Computed values

half-Heusler ScNiBi, (110) surface plane, 8.7 Å film | PBEsol | surface energy σ 1.35 J m-2
Ce₂Fe₁₂P₇ (P6̄), Se_P center (site 1 of 3), 1 in 14 | PBEsol | electronic density of states near the Fermi level (within about 0.4 eV) 0.990 states/eV per atom | spin polarisation in the vicinity of the Fermi level 4.38 % | net magnetic moment of the simulation cell (spin only) 2.291 μ_B | maximum atom-resolved spin moment 0.936 μ_B
Hf3ZrN3 (R3m) | BEEF-vdW | electronic density of states near the Fermi level (within about 0.4 eV) 0.442 states/eV per atom
Sc₅Co₄Pd (P4/mmm), (110) surface plane, 8.7 Å film | PBEsol | electronic density of states near the Fermi level (within about 0.2 eV) 0.895 states/eV per atom
YZrMo₄ (F4̄3m), neutral Va_Y center, 24-atom cell, from the pure elements | LDA (remark: doubtful: it includes the strain energy of another functional's geometry) | E_form 5.51 eV
Pt3TeSe2S3 (Cm) | TM (remark: doubtful: it includes the strain energy of another functional's geometry) | formation energy -0.36 eV/atom
La₃P₂ (R3̄m), (112̄0) surface plane, 6.2 Å film | WC | electronic density of states near the Fermi level (within about 0.2 eV) 0.914 states/eV per atom
AgIn₃As₂Te₂ (P4̄m2), Ga_In center (next to 2 As and 2 Te), 1 in 12 | PBEsol | ΔE_sub -0.02 eV
Ge₂Te₃ (R3̄m), two-dimensional crystal, 1 layer | r2SCAN+rVV10 | electronic density of states near the Fermi level (within about 0.2 eV) 0.552 states/eV per atom
AgCu6 (Immm), (010) surface, 5.2 Å film | PBEsol | electronic density of states near the Fermi level (within about 0.2 eV) 0.354 states/eV per atom
Ba₂Hf₃O₈ (C2/m), P_O center (site 1 of 3), 1 in 16 | MACE-MPA-0 (machine-learned potential) | ΔE_sub 5.84 eV
TiNbC (R3m), (11-20) surface, 4.6 Å film | PBEsol (remark: doubtful: the k-mesh, or the interpolation on it, may be too coarse) | electronic density of states near the Fermi level (within about 0.2 eV) 1.154 states/eV per atom
Na2AlScSe4 (P2/m) | LDA | CBM effective mass 0.43 m_0
Zr₁₀Si₇ (P3̄1m), Hf_Zr center (site 1 of 3), 1 in 30 | r²SCAN | electronic density of states near the Fermi level (within about 0.4 eV) 0.564 states/eV per atom
HfNbTi₂O₈ (C222), neutral Oᵢ center, 36-atom cell | r²SCAN | max. displacement of host atoms 1.299 Å
ScCu₅Sn₂ (P4/mmm), neutral Va_Cu center (13-fold site), 32-atom cell | HSE06 | electronic density of states near the Fermi level (within about 0.4 eV) 0.245 states/eV per atom